formula, space group, case, theory, remark, result
monoclinic Nb₂TaHf₃C₆, C2/m, -, DFT (r2SCAN), -, density of electronic states g(E) within roughly 0.4 eV on either side of the Fermi level 0.284 states/eV per atom
TaTe5, Cmcm, -, r2SCAN+D3(BJ)-ATM, -, density of electronic states g(E) within roughly 0.4 eV on either side of the Fermi level 0.447 states/eV per atom
monoclinic Zn₃Cd₃Te₂S₂Se₂, Cm, -, PET-OMat-S (machine-learned potential), -, E_f -0.58 eV atom⁻¹
tetragonal Sn₂Zn₂Ca, I4/mmm, "(100) facet, film thickness 4.5 Å", DFT (PBEsol), -, workfunction 3.91 eV
SrMg2P2, P-3m1, "(11-20) surface, 8.6 Å film", hybrid DFT (HSE06), -, valence band maximum below the vacuum level 4.69 eV
RbO2, C2/c, "(010) surface, 9.0 Å film", hybrid DFT (HSE06), doubtful: it includes the strain energy of another functional's geometry, specific surface energy 0.17 J/m2
La2AuP2O, C2/m, "(110) surface, 11.9 Å film", vdW-DF-C09, doubtful: it includes the strain energy of another functional's geometry, specific surface energy 1.43 J/m2
monoclinic VHf₃S₄Se₄, Pm, "ultrathin sheet, 1 layer thick", rVV10, -, net magnetic moment μ 0.09 μB per atom